GaAlSb2 (R3m)
functional: r2SCAN+rVV10
Ga RMS displacement per axis at 0 K: 0.045 angstrom
Al RMS displacement per axis at 0 K: 0.054 angstrom
Sb RMS displacement per axis at 0 K: 0.039 angstrom

cubic HfOS (P2_13), holes in the valence band
functional: r2SCAN + SOC
absolute Seebeck coefficient S(T = 600 K) at doping level N = 1e+18 cm⁻³: 651 μV K⁻¹
absolute Seebeck coefficient S(T = 600 K) at doping level N = 1e+19 cm⁻³: 454 μV K⁻¹
absolute Seebeck coefficient S(T = 600 K) at doping level N = 1e+20 cm⁻³: 262 μV K⁻¹
absolute Seebeck coefficient S(T = 600 K) at doping level N = 1e+21 cm⁻³: 114 μV K⁻¹

Ag2In2TeSe3 (C2), holes
functional: HSE06 + SOC
maximum PF/τ at 300 K with a Seebeck coefficient of at least 100 μV/K in magnitude: 5.6 ×10¹⁰ W/(m K² s)

cubic BaZr3O4F6 (Fm-3m), at T = 300 K
functional: DFT (r2SCAN)
third- to second-order force ratio F3/F2 in percent at classical thermal displacements: 13
four-phonon scattering as a percentage of all scattering of heat-carrying phonons: 5
100 × κC/(κP + κC): 12